DFT results

HSE06 hybrid DFT predicts that Zn substituting for Ga (site 3 of 4) in Ga4AlP2Sb3 in R3m (1 in 16) has a substitution energy E_sub of 0.24 eV.

DD-r²SCANH predicts that a Sn atom occupying a Ge lattice site (Sn_Ge) (site 2 of 3) in triclinic Ca5Ge3O11 in P-1, #2 (1 in 6) has a calculated width of the largest electronic gap close to EF of 6.540 eV and a calculated E_LUMO − E_HOMO of 6.540 eV.